cubic boron nitride, sulfur–oxygen defect pair (S_N–O_N), charge +1, spin 1/2, about Cs symmetry, nucleus: B with 2 N at 1.47 Å and 1 S at 1.70 Å, with the most spin / r²SCAN on HSE06 geometries (remark: this charge is never the stable one) / ¹¹B nuclear quadrupole coupling eQV_zz/h: -0.81 MHz / site spin magnetisation (Voronoi-cell integration): 0.454 electrons